| Compound | Space group | Method | Result |
|---|---|---|---|
| FeNaS2 | C2/m | r2SCAN+rVV10 | hole effective mass along b 0.91 m0; m_h* (∥ c) 2.6 m0; effective hole mass m_h along the reciprocal axis a* 20 m0 |
| DyRb2Se4Tm | P2/m | r2SCAN+rVV10 | hole effective mass along the a axis 0.50 m0; hole effective mass along b 0.50 m0; effective mass of holes along c* 3.5 m0 |
| CsF6PbPd | Imma | DFT (r2SCAN) | hole effective mass along b 0.62 m0; m_h* (∥ c) 6.5 m0; hole effective mass along the a axis 12 m0 |
| Sb2Se6SmTl3 | C2/m | r2SCAN+rVV10 | hole effective mass at 20° from the a axis 0.85 m0; hole effective mass along b 1.1 m0; m_h* (20° from c*) 1.6 m0 |
| B2Eu2O6Zn | C2/m | DFT (r2SCAN) | hole effective mass along the a axis 6.5 m0; hole effective mass along b 13 m0 |
| BiHfMg2O6 | R3 | DFT (r2SCAN) | hole effective mass m_h* in the (001) plane 4.8 m0; m_h* (∥ c) 5.3 m0 |
| LiRb2S4Sb | Fddd | r2SCAN+rVV10 | hole effective mass along the a axis 1.1 m0; m_h* (∥ c) 1.5 m0; hole effective mass along b 5.3 m0 |
| B2MgO6Zr | R-3 | DFT (r2SCAN) | hole effective mass m_h* in the (001) plane 2.2 m0; m_h* (∥ c) 5.7 m0 |
| Br6MgRbTi | C2/c | r2SCAN+U+rVV10 | hole effective mass at 4° from the a axis 2.8 m0; m_h* (4° from c*) 17 m0 |
| C18H17N3O2 | P-1 | r2SCAN+rVV10 | m_h* (7° from c*) 14 m0; hole effective mass at 12° from the a axis 47 m0 |
| AgCuHgSiS4 | I-4 | DFT (r2SCAN) | hole effective mass m_h* in the (001) plane 1.1 m0; m_h* (∥ c) 1.4 m0 |
| Cs2NbBr2Cl4 | I4/mmm | r2SCAN+rVV10 | hole effective mass m_h* in the (001) plane 2.4 m0; m_h* (∥ c) 1.9 m0 |
| CdO8TeZr2 | Cmmm | DFT (r2SCAN) | hole effective mass along b 0.58 m0; m_h* (∥ c) 1.0 m0; hole effective mass along the a axis 19 m0 |
| GdSc(BO3)2 | R-3 | DFT (r2SCAN) | hole effective mass m_h* in the (001) plane 1.4 m0; m_h* (∥ c) 2.4 m0 |
| orthorhombic Cl3CsPb | Pnma | r2SCAN+rVV10 | hole effective mass along b 0.29 m0; hole effective mass along the a axis 0.33 m0; m_h* (∥ c) 0.33 m0 |
| BaPdRhO6 | P312 | DFT (r2SCAN) | hole effective mass m_h* in the (001) plane 1.3 m0; m_h* (∥ c) 41 m0 |